DFT results

Task: estimate the DFT-PBEsol result for orthorhombic Ca2Nb4IrPt3 intermetallic (No. 38) (remark: doubtful: the cell and its end members may not have kept one structure).
Answer: energy of mixing from CaNb2Ir2 and CaNb2Pt2 in the I4/mmm structure 20.73 meV/atom

Q: What does DFT-r2SCAN give for orthorhombic CaNb2IrPt intermetallic (No. 42) (remark: doubtful: the cell and its end members may not have kept one structure)?
A: The energy of mixing from CaNb2Ir2 and CaNb2Pt2 in the I4/mmm structure is -2.670 meV/atom.